We ran PBEsol on sodium yttrium bismuth telluride (Na2YBiTe4) (No. 10) and found that its bulk modulus B0 is 31 GPa.
We ran PET-MAD-S 1.6 (machine-learned potential) on lanthanum palladium silicide (La2PdSi3) (No. 25) and found that its bulk modulus B0 is 75 GPa.